{"formula": "gaseous AuMe3(thf)", "case": "thf: tetrahydrofuran", "xc": "ωB97M-V//PBE0-D3(BJ)", "spin multiplicity of the ground state": 1}
{"formula": "gaseous GaMe(SMe)⁺", "case": "cation of: (methanethiolato)(methyl)gallium", "xc": "ωB97M-V//ωB97X-D3(BJ)", "ground-state multiplicity": 1}
{"formula": "gaseous FeH2(CO)⁻", "case": "anion of: carbonyldihydridoiron", "xc": "ωB97M-V//ωB97X-D3(BJ)", "ground-state multiplicity": 4}
{"formula": "gaseous B(NH2)2⁻", "case": "anion of: diamidoboron", "xc": "ωB97M-V//ωB97X-D3(BJ)", "ground-state multiplicity": 1}